Simulation summary

Si2H2Cl4 (space group No. 14), 1 GPa | r2SCAN+D3(BJ) | lowest optical phonon at the zone centre (negative if imaginary) 40.40 cm⁻¹
TiFeCoIn (space group No. 216) | PET-OMat-S (machine-learned potential) | lowest optical phonon at the zone centre (negative if imaginary) 218.0 cm⁻¹